[r2SCAN-D4//ωB97X-D3(BJ)] gas-phase dissociative electron attachment e⁻ + ZnMe(hfac) → Zn(hfac)⁻ + CH3, hfac: hexafluoroacetylacetonato (remark: not checked against measurements): thermodynamic energy threshold E_thr at 0 K = 0.70 eV
[B2GP-PLYP-D3(BJ)//ωB97X-D3(BJ)] Cl⁻ production by DEA to gas-phase NbFCl3 with NbFCl2 as the neutral fragment (remark: not checked against measurements): thermodynamic energy threshold E_thr at 0 K = 0.58 eV